First-principles data

InP [F-43m], Mn on In's site at the P core of the 90° Shockley partial, Burgers vector 1/6⟨112⟩, line along ⟨110⟩, glide plane (111), core structure: glide set, with the double-period reconstruction, one defect per 16.7 Å of line; r²SCAN; shortest interatomic distance from Mn in the bulk crystal (charge state -1) 2.46 Å; net charge on the manganese atom from Löwdin population analysis, for the bulk defect with total charge -1 1.09 e; local magnetic moment of Mn in the bulk host, charge state -1 (Hirshfeld partitioning) 4.35 Bohr magnetons
Si [Fd-3m], interstitial Mn at the 90° Shockley partial, Burgers vector 1/6⟨112⟩, line along ⟨110⟩, glide plane (111), core structure: glide set, with the single-period reconstruction, one defect per 15.4 Å of line; r²SCAN; nearest-neighbor distance of Mn at the dislocation core, charge state +1 2.36 Å; Löwdin atomic charge of Mn at the dislocation core (defect charge state +1) 0.86 e; m_Hirshfeld(Mn) at the dislocation core, q = +1 3.50 Bohr magnetons; distance r from the core center, most stable site, charge state +1 1.0 Å; excess Voronoi cell volume in the defect-free core at its preferred segregation site (charge state +1) 2.0 %